DFT results

crystal & symmetry & case & functional & remark & result & lab value \\
\hline
PON (phosphorus oxynitride) & I-4m2, No. 119 & - & r²SCAN & - & cell volume per atom 13.5 A^3/atom & - \\
Br$_{6}$Cd$_{2}$Sr & R-3, No. 148 & - & vdW-DF3-opt2 & - & cell volume per atom 30.9 A^3/atom & - \\
Tl8Si3Te3Se7 & P1 & - & r²SCAN & - & high-frequency dielectric constant ε$_{∞}$ (r2SCAN) 9.61 & - \\
Co2IPr2Si2 & P-4m2 & - & r2SCAN, for its lowest face & - & workfunction ϕ 4.64 eV & - \\
B$_{2}$BaRh$_{2}$ & I4/mmm, No. 139 & (001) facet & PBE & - & work function 1.92 eV & - \\
GeSi with a thickness of 1.05 µm and a doping concentration of 1 × 10¹⁵ cm⁻³ & - & - & VASP (mBJ) & an upper limit & log₁₀ tunnelling current density at breakdown -20 A/cm² & - \\
zinc-blende aluminum arsenide & - & (110) facet & r2SCAN+rVV10 & - & E$_{vac}$ − E$_{VBM}$ (semilocal DFT) 5.61 eV; semilocal electron affinity χ = E$_{vac}$ − E$_{C}$ 3.90 eV & AlAs (F-43m): ionisation energy = 6 eV, electron affinity = 3.5 eV (300 K) \\
Hf4CS & P-6m2 & (0001) surface & r²SCAN & - & surface energy γ 1.53 J/m^2 & - \\
B-doped Si (10^18.15 cm⁻³) grown at 1200 °C & - & - & our DFT code (r2SCAN) & an upper limit & decimal logarithm of the compensation charge density in cm⁻³ 12 & - \\
Al$_{4}$C$_{3}$NV$_{8}$ & P-3m1, No. 164 & - & r²SCAN & - & cell volume per atom 11.7 A^3/atom & - \\
defect chalcopyrite cadmium thiogallate & I-4, No. 82 & (100) facet & r2SCAN+rVV10 & - & E$_{vac}$ − E$_{VBM}$ (semilocal DFT) 7.50 eV; semilocal electron affinity χ = E$_{vac}$ − E$_{C}$ 4.74 eV & - \\
aluminum-doped 4H-SiC with a doping concentration of 10^18.4 cm⁻³, grown at 1875 °C, an anion share of 1 and a hydrogen pressure of 10^−3.5 bar & - & - & our DFT code (r2SCAN) & hydrogen from H2 or its compound with the anion, whichever gives it the lower chemical potential & log₁₀(p/cm⁻³) 17.75; acceptor ionisation energy 0.160 eV; decimal logarithm of the compensation charge density in cm⁻³ 12.41; supersaturation of the dopant -1.47 eV & - \\
ILuS & R-3m, No. 166 & - & r2SCAN+rVV10 & - & ΔE$_{f}$ -1.94 eV/atom & - \\
rock-salt LaN & Fm-3m & (100) surface & r2SCAN+rVV10 & - & surface energy γ 0.78 J/m^2 & - \\
PrFeB4 & Pbam & - & r²SCAN & - & D$_{calc}$ 6.29 g/cm^3; total DOS at the Fermi energy 0.199 per eV per atom & - \\
Cl–Si(O)–Si–Br dimer configuration at strain ε = +0.72% & - & - & PBE & - & strain plus steric repulsion energy 0.98 eV per dimer; ionization energy 5.57 eV & - \\
Ca$_{2}$PdTl & Fm-3m, No. 225 & (110) facet & r²SCAN & - & work function 3.13 eV & - \\
Al-doped Ge (10^18.5 cm⁻³) grown at 1100 °C & - & - & VASP (PBEsol) & - & log₁₀(p/cm⁻³) 18.89; acceptor ionisation energy 0.00692 eV; supersaturation of the dopant -1.20 eV & - \\
ClFMn & Pmmn, No. 59 & - & r2SCAN+rVV10 & - & maximum local moment m$_{max}$ 4.14 Bohr magnetons; magnetic polarization J 0.00 T; energy of the lowest non-ferromagnetic order relative to the ferromagnetic state -35 meV per magnetic atom & - \\
CoRbS$_{2}$ & R-3m, No. 166 & - & r2SCAN+rVV10 & - & ΔE$_{f}$ -0.78 eV/atom & - \\
SrCa3O4 & R-3m & - & DD-r2SCANH with spin-orbit coupling & - & energy by which the lowest direct gap exceeds the band gap with the DD-r2SCANH functional 0.34 eV & - \\
gallium ejected from its lattice site in GaN under an applied strain of +2% & - & - & VASP (LDA) & - & critical electron energy for knock-on displacement 438 keV; formation energy E$_{f}$ of the Frenkel pair 9.84 eV; recombination barrier 0.694 eV; relaxation volume per defect pair 16.1 Å3 & - \\
AgCdInS$_{3}$ & P1, No. 1 & - & r²SCAN & - & magnetization M 0.00 μB/atom & - \\
Ce$_{2}$MoN$_{3}$ & Immm, No. 71 & (101) facet & r2SCAN+rVV10 & - & surface energy γ 1.92 J/m^2 & - \\